First-principles data

β-Ga2O3 (C2/m), Br on O's site, charge +2, spin 1/2, on the O site with 3 Ga at a mean 1.91 Å, about C1 symmetry, nucleus: Br with 3 Ga at 2.48 to 2.64 Å and 2 O at 2.51 to 2.81 Å, part of the defect, 2.51 Å from the atom with the most spin
functional: r²SCAN on HSE06 geometries
remark: this charge is never the stable one
quadrupole coupling eQVzz/h of ⁷⁹Br: 191 MHz
net spin on the atom (in its Voronoi cell): 0.252 electrons

monoclinic HfO2 (#14), Br_O center, charge +2, spin 1/2, on the O site with 3 Hf at a mean 2.08 Å, about C1 symmetry, nucleus: Br with 2 O at 2.34 to 2.55 Å and 4 Hf at 2.52 to 3.00 Å, part of the defect, 2.34 Å from the atom with the most spin
functional: PBEsol on HSE06 geometries
remark: this charge is never the stable one
quadrupole coupling eQVzz/h of ⁷⁹Br: 231 MHz
net spin on the atom (in its Voronoi cell): 0.294 electrons